Simulation summary

[vdW-DF3-opt2] TlMgSbBr6 (P312): electron effective mass = 0.99 mₑ
[r2SCAN] orthorhombic AsNO (I2_12_12_1), cell parameters taken from PNO: electron effective mass = 0.41 mₑ
[LAK] monoclinic zirconia (remark: doubtful: the k-points may have missed a band edge, or a crossing of bands): electron effective mass = 1.88 mₑ
[r2SCAN] monoclinic K4Ag3AuZr2S8 (C2), under uniaxial strain of +0.8% in the [001] direction: electron effective mass = 0.40 mₑ
[rev-vdW-DF2] GeAsS3 (C2/m), on the lattice of SiAsS3: electron effective mass = 0.47 mₑ
[r2SCAN] triclinic ZnAl3AsSe4 (P1) (remark: doubtful): electron effective mass = 0.38 mₑ
[PBEsol] tetragonal calcium orthogermanate (Ca2GeO4) (I4/mmm), at 16 GPa: electron effective mass = 0.48 mₑ
[HSE06] rhombohedral MgLa2SiO6 (R-3), -3.6% biaxial strain in (0001), no Poisson relaxation: electron effective mass = 0.49 mₑ
[r2SCAN] monoclinic zinc tantalate (ZnTa2O6) (C2), (001)-plane biaxial strain: -2.4%: electron effective mass = 1.00 mₑ
[rev-vdW-DF2] monoclinic Hf4SnS10 (C2/m): electron effective mass = 0.52 mₑ
[WC] monoclinic CaK2I4 (C2/m) (remark: doubtful): electron effective mass = 0.70 mₑ
[PBEsol] tetragonal Li2MgSiS4 (I-4), (001)-plane biaxial strain: -1%: electron effective mass = 0.50 mₑ